First-principles data

ZnInGaO$_4$ (indium gallium zinc oxide) in #160, Ir atom occupying an In lattice site | HSE06 | FWHM at 300 K of the luminescence from hole capture by a centre of charge 0 0.54 eV
Ag$_{0.5}$Cu$_{0.5}$AlO$_2$ in #166, random solid solution | r²SCAN | E$_{form}$ -2.22 eV/atom
YIn$_3$S$_6$ in #11, Zr atom occupying an Y lattice site | r2SCAN with HSE06 band edges (remark: further charges may be stable) | transition level ε(0/1+) measured from the VBM 1.97 eV | transition level ε(0/1+) measured down from the CBM 0.01 eV
2H-molybdenum disulfide in #194, Fe atom occupying a Mo lattice site | r2SCAN+rVV10 with HSE06 band edges | number of unpaired electrons (q = +1) 1 | number of unpaired electrons (q = 0) 2 | number of unpaired electrons (q = -1) 3 | number of unpaired electrons (q = -2) 4
(100)-oriented Ag$_2$ZnSiO$_4$ surface in #82, O-terminated, with O and Ag$_2$ZnSi beneath | r²SCAN | computed E$_g$(surface) 0.69 eV
Hf$_2$N$_2$Se in #194, vacancy on the Hf sublattice | r2SCAN with HSE06 band edges | transition level ε(4-/3-) measured from the VBM 0.62 eV | transition level ε(4-/3-) measured down from the CBM 0.85 eV
(110)-oriented rock salt calcium telluride surface, CaTe-terminated, with CaTe beneath | r2SCAN+rVV10 | surface energy σ 0.81 J/m2
4H-silicon carbide, Ni atom occupying a C lattice site, 2a position with (x, y, z) = (0, 0, 0.19) | DD-RSH-CAM | zero-phonon line for hole capture in charge state +1 1.69 eV | lattice relaxation energy for hole capture by the +1 charge state 0.63 eV | average phonon energy for hole capture in charge state +1 58 meV | classical barrier ΔE$_b$ for non-radiative hole capture in the +1 charge state 0.46 eV | peak photon energy emitted if hole capture by the +1 charge state is radiative 1.07 eV | FWHM at 300 K of the luminescence from hole capture by a centre of charge +1 0.50 eV
zinc rhodium oxide spinel, Zn self-interstitial, growth conditions most conducive to defect formation | r2SCAN with HSE06 band edges | defect formation energy of the +2 charge state for E$_F$ at the valence band edge 1.55 eV | defect formation energy of the -1 charge state for E$_F$ at the valence band edge 6.55 eV | defect formation energy of the -2 charge state for E$_F$ at the valence band edge 9.41 eV
SrAl$_2$GeO$_6$ in #15, vacancy on the Sr sublattice, growth conditions most conducive to defect formation | r2SCAN with HSE06 band edges (remark: further charges may be stable) | defect formation energy of the -1 charge state for E$_F$ at the valence band edge 5.50 eV | defect formation energy of the -2 charge state for E$_F$ at the valence band edge 7.67 eV
(101)-oriented Ca$_2$NiN$_2$ surface in #139, Ca-terminated, with N beneath | r²SCAN | mean in-plane tensile surface stress 0.0 N/m
(121)-oriented Y$_3$Cu$_4$Si$_4$ surface in #71, Cu-terminated, with Si beneath | r²SCAN | surface energy σ 1.39 J/m2
(101)-oriented BaMgBiF surface in #129, Ba-terminated, with MgF beneath | r2SCAN+rVV10 | computed E$_g$(surface) 1.15 eV
(011)-oriented CuMnCrO$_4$ surface in #74, Mn-terminated, with Cu beneath, from the bulk band edges | HSE06 | ionization potential 2.57 eV
(001)-oriented CsAl(NH$_2$)$_4$ surface in #85, terminated by 4 H, with Cs beneath, from the bulk band edges | r2SCAN+rVV10 | ionization potential 4.32 eV
Sr$_3$Al$_2$P$_4$ in #15 | r2SCAN with HSE06 band edges | p-type limit of E$_F$ − E$_V$ -0.10 eV | n-type doping limit below the CBM -0.20 eV
AgMn$_2$InTe$_4$ in #121, neutral vacancy on the Te sublattice, Te-rich limit | r2SCAN+rVV10 | defect formation enthalpy ΔH$_f$ 2.73 eV
ilmenite-type CuVO3 in R-3, neutral Cu vacancy, Cu-rich | r²SCAN | unrelaxed defect formation energy 0.93 eV | change in total magnetic moment 1 μB
(111)-oriented CoNi$_3$Si$_8$ surface in #221, terminated by 4 Si, with CoNi$_3$ beneath | r²SCAN | mean in-plane tensile surface stress 1.4 N/m
ZnBeGe$_2$N$_4$ in #82, Al atom occupying a Ge lattice site, Wyckoff 2d, x = 0, y = 0.5, z = 0.75 | r2SCAN with HSE06 band edges (remark: further charges may be stable) | number of unpaired electrons (q = 0) 1 | number of unpaired electrons (q = -1) 0.00
CuTa$_2$(P$_2$O$_7$)$_3$ in #14 | r²SCAN | P–O nearest-neighbor distance 1.46 Å | Cu–O nearest-neighbor distance 1.95 Å | Ta–O nearest-neighbor distance 1.95 Å
(11$\bar{2}$1)-oriented GdRh$_3$B$_2$ surface in #191, terminated by a half-occupied layer of Rh, with GdRh$_2$B$_2$ beneath | r²SCAN | surface energy σ 1.88 J/m2
(100)-oriented cotunnite-type strontium hydride surface in #62, H-terminated, with H and Sr beneath, from the bulk band edges | HSE06 | conduction band minimum below the vacuum level 1.66 eV
InAlP$_2$ in #115, Si atom occupying an Al lattice site | DD-RSH-CAM (remark: further charges may be stable) | transition level ε(0/1+) measured from the VBM 2.33 eV | transition level ε(0/1+) measured down from the CBM 0.05 eV